## isolated system of one neutral boron atom and one neutral nickel atom, lowest potential curve found, separated-atom asymptote set to zero
scalar-relativistic PBE0 results
remark: not checked against measurements
interaction energy (0.8 Å apart): 46.68 eV
interaction energy (0.9 Å apart): 25.41 eV
interaction energy (1 Å apart): 13.52 eV
interaction energy (1.1 Å apart): 6.536 eV
interaction energy (1.2 Å apart): 2.296 eV
interaction energy (1.3 Å apart): -0.277 eV

## gas-phase insertion SiH(N(CH3)2)3 + SiH2 → CH3N(CH3)Si(N(CH3)2)(SiH3)N(CH3)CH3
transition-state theory with Eckart tunneling on PBE0-D3(BJ)//ωB97X-D3(BJ) results
remark: the same calculation in ωB97M-V missed its lab check on rates; in ωB97M-V at 300 °C it's limited by collisions, so only an upper bound; overstated, as the saddle lies below the reactants; may be far slower at low pressure
log10 of the rate constant in cm³ molecule⁻¹ s⁻¹ (100 °C, high-pressure limit): -9.4
log10 of the rate constant in cm³ molecule⁻¹ s⁻¹ (200 °C, high-pressure limit): -9.3
log10 of the rate constant in cm³ molecule⁻¹ s⁻¹ (300 °C, high-pressure limit): -9.3
log10 of the rate constant in cm³ molecule⁻¹ s⁻¹ (400 °C, high-pressure limit): -9.2

## SiO₂(101) (α-cristobalite, single SiOH: 4.9 nm⁻²), N atom (in a molecule with no bond to the surface; bonded to 2 C and Si) of intact adsorbed SiMe2(NMe2)2, 0.61 nm⁻² coverage
PBEsol ΔSCF on r²SCAN+rVV10 geometries results
remark: its lab check passed, but had no case like this
core-level N 1s binding energy (from the vacuum level of the adsorbate-free surface, calibrated to one measured line): 404.05 eV

## NH₃* + F* -> NH₂* + HF* step on the Al-terminated RuAl(100) slab
harmonic transition-state theory on RPBE//rev-vdW-DF2 results
log10 of the backward rate constant in s⁻¹ (300 °C, per site at unit coverages): 10.6

## Pt in place of one Nb atom 1.2 Å below the Si-terminated NbSi2(10-12) surface
rev-vdW-DF2 results
height of Pt above the clean surface's top atoms: -1.45 Å
displacement of Pt from the lattice site: 0.30 Å
distance from Pt to the nearest Si: 2.49 Å
distance from Pt to the nearest Nb: 2.99 Å
Bader charge of Pt: -1.24 e
largest displacement of a host atom: 0.58 Å

## α-Al₂O₃ (#167), complex of hydrogen in an interstitial position and a vacant aluminum site (Hᵢ–Va_Al), charge -1, spin 1/2, about C1 symmetry, nucleus: O with 4 Al at 1.86 to 2.08 Å, 2.29 Å from the atom with the most spin
HSE results
net p spin on the atom (in its PAW sphere): 0.127 electrons

## wurtzite GaN (#186), argon in an interstitial position (Arᵢ), lowest-energy structure on the migration pathway
GGA-PBEsol results
remark: not checked against measurements
relaxation volume (charge 0): 21.2 Å³

## amorphous HfO₂ with 6.7 OH/nm², reaction C2H5O* + H2 → EtOH + H* at a full inhibitor layer of ethanol (bound by EtOH + OH* → C2H5O* + H2O; 5.9 per nm²), 1.19 nm² supercell
optB88-vdW//r²SCAN+rVV10 results
remark: r2SCAN+rVV10 missed its lab check on layers' densities and losses; one patch of a glass that a learned potential made; the reference surface relaxed to a lower form
activation barrier (from the adsorbed state): 1.25 eV
transition-state energy (relative to the separated reactants): 1.11 eV
reaction energy (from the separated reactants to the adsorbed products): 1.00 eV
reaction energy (from the separated reactants to the separated products): 1.73 eV
desorption energy of the gaseous product: 0.73 eV

## titanium cluster containing 4 atoms, supported on iridium(111), putative global minimum, unreacted with the surface
RPBE results
remark: the same calculation in r2SCAN+rVV10 missed its lab check
binding energy per atom against isolated adatoms (positive if bound): -0.38 eV
energy to detach one atom as an isolated adatom: -0.67 eV
energy per atom relative to the bulk metal: -0.90 eV
binding energy per atom against free atoms (positive if bound): 5.71 eV
energy to split into adsorbed clusters of 2 and 2 atoms: -0.71 eV

## Ru(CH₂CHCHCH₂)* dissociation to Ru(CH₂CHCHCH)* + H* at the (0001) surface of ruthenium
rev-vdW-DF2 results
remark: this method missed its lab check
activation barrier from the adsorbed reactant: 0.35 eV

## AlCl adsorbed on Al/Rh-terminated RhAl(110)
rev-vdW-DF2 results
remark: this method missed its lab check
adsorption energy (negative if bound): -3.03 eV
formation energy (against Al(s), HCl(g) and H2(g)): -2.65 eV

## an interstitial O2 molecule in amorphous In-Zn oxide (In:Zn = 1:5), mean over sites beside voids
HISS results
remark: a learned potential made the glass; not checked against measurements, and a related check on crystals missed; the sites that gave a value needn't be typical
effective correlation energy U: 0.77 eV

## Y in place of Hf paired with a vacancy of O at the 180° domain wall on (010) in polar orthorhombic (Pca21) HfO2, with the tetragonal pattern reversed and the polar layers in register, which is locally Pbca, charge +1, defect at (0, 0, 0) and (0.25, -0.25, 0.25) of the non-polar parent's cell, 3-fold O site, one defect per 53 Å² of wall, wall moving with oxygen crossing the cation plane
HSE06 on r²SCAN+rVV10 geometries results
remark: not checked against measurements
barrier for the same area of wall without the defect: 0.930 eV

## one Ga atom filling a single Ta vacancy 4.2 Å beneath the Si-terminated (101̄2) facet of TaSi₂
rev-vdW-DF2 results
remark: this method missed its lab check on pure metals
substitution energy (Ga taken from gaseous GaH3 minus 3/2 H2, Ta returned to solid Ta): 2.39 eV

## interstitial H in amorphous InGaZnO4 (cooled at 3 K/ps), 168-atom sample no. 5, Fermi level at the conduction band minimum, against ½H2
HISS results
remark: a learned potential made the glass; not checked against measurements; includes a lasting rearrangement of the glass
formation energy at the most stable site (charge -1, as a hydroxyl beside two trapped electrons): 0.34 eV

## gaseous La(SiH3)Cl2, name: dichloro(silyl)lanthanum
PBE0-D3(BJ)//ωB97X-D3(BJ) results
remark: not checked against measurements
vertical ionization energy: 8.37 eV
adiabatic ionization energy: 7.53 eV
vertical electron affinity: 1.44 eV
adiabatic electron affinity: 1.58 eV
anion vertical detachment energy: 1.70 eV